Simulation summary

formula & system & functional & remark & bond length Ru-Ru (to the adsorbate) [Å] \\
\hline
bare RuAl(110) & surface Ru atom (bonded to H, 6 Al and 4 Ru, and to C and Ru of the adsorbate; 0.1 Å above the adsorbate-free surface's top heavy atom) beside intact adsorbed Ru(EtCp)2, coverage 1.00 per nm² & r²SCAN+rVV10 & partly dissociated, with a bond stretched by over 18%; at best metastable, as a reacted form is lower & 2.89 \\